Computed values

LiMg2Ag (#225) (element: Ag) was studied in PBEsol, harmonic, where its Ag RMS thermal displacement per Cartesian direction at 298 K from PBEsol equals 0.113 Å.